Simulation summary

Task: estimate the r2SCAN + T-matrix and Boltzmann transport result for Pt_i in 4H-silicon carbide (4H polytype, neutral, 1e20 defects/cm³) (remark: this method missed its lab check).
Answer: mean phonon-defect scattering rate (2 THz) 12 ns⁻¹, mean phonon-defect scattering rate (3 THz) 740 ns⁻¹, mean phonon-defect scattering rate (4 THz) 210 ns⁻¹, mean phonon-defect scattering rate (6 THz) 160 ns⁻¹, mean phonon-defect scattering rate (8 THz) 170 ns⁻¹ and mean phonon-defect scattering rate (12 THz) 140 ns⁻¹

Task: estimate the r2SCAN + T-matrix and Boltzmann transport result for Mg on Ga's site in ZnInGaO4 (R3m) (ordered model, charge -1, no free-carrier scattering, 1e20 defects/cm³) (remark: this method missed its lab check on dopants that give free carriers; the defect's scattering is probably a little low; the real, disordered material conducts heat much less well).
Answer: mean phonon-defect scattering rate (1.5 THz) 0.49 ns⁻¹

Task: estimate the PBEsol (partly with r2SCAN force constants) + T-matrix and Boltzmann transport result for interstitial C in zinc-blende GeSi (F-43m) (ordered model, charge +1, 1 unpaired electron, no free-carrier scattering, 1e20 defects/cm³) (remark: the same calculation in r2SCAN missed its lab check on dopants that give free carriers; leaves out scattering by the defect's spin or reorientation; from a small supercell, whose images affect the defect strongly; the real, disordered material conducts heat much less well).
Answer: mean phonon-defect scattering rate (0.5 THz) 0.059 ns⁻¹, mean phonon-defect scattering rate (1 THz) 1.4 ns⁻¹, mean phonon-defect scattering rate (1.5 THz) 29 ns⁻¹, mean phonon-defect scattering rate (2 THz) 91 ns⁻¹, mean phonon-defect scattering rate (3 THz) 67 ns⁻¹ and mean phonon-defect scattering rate (4 THz) 60 ns⁻¹

Task: estimate the PBEsol (partly with r2SCAN force constants) + T-matrix and Boltzmann transport result for Ba_Ga in monoclinic gallium oxide (tetrahedral Ga site, charge -1, no free-carrier scattering, 1e20 defects/cm³) (remark: the same calculation in r2SCAN missed its lab check on dopants that give free carriers; the defect's scattering is probably a little low).
Answer: mean phonon-defect scattering rate (1.5 THz) 140 ns⁻¹, mean phonon-defect scattering rate (2 THz) 230 ns⁻¹, mean phonon-defect scattering rate (3 THz) 110 ns⁻¹, mean phonon-defect scattering rate (4 THz) 130 ns⁻¹ and mean phonon-defect scattering rate (6 THz) 120 ns⁻¹